DFT results

[HLE17] WO2F2 (Cc): calculated smallest direct gap = 2.994 eV
[r2SCAN+SOC] Sc6Sn2Si (P-62m), (10-10) surface plane, slab thickness = 19.9 Å (remark: doubtful: it includes the strain energy of another functional's geometry): surface energy = 1.37 J/m²
[WC] La6CO5 (C2/m), (0 1 0) surface plane, slab thickness = 16.4 Å: work function = 0.87 eV
[HSE06] Ge3Zr2TiO9 (P3), B_Ge defect (site 2 of 3), sublattice concentration 1/9: lattice constant a = 5.677 Å, lattice constant c = 7.339 Å, mean distance from the doped site to its 3 nearest neighbours = 1.396 Å, change in volume per atom = 0.693 %